DFT results

tetragonal TlNaCdSnS4 (I-4) by SCAN => CBM effective mass 0.55 m_0